## wurtzite indium(III) nitride (P6₃mc)
revTPSS results
formation energy: 0.09 eV/atom
measured: formation enthalpy -4.8 kcal/mol, or -0.104 eV/atom (298 K)